Simulation summary

Formula	Symmetry	Functional	Volume scaling exponent of the magnetic moment	Bulk modulus of elasticity [GPa]
Zr2Mn2Si2C	C2/m	r2SCAN	2.83	158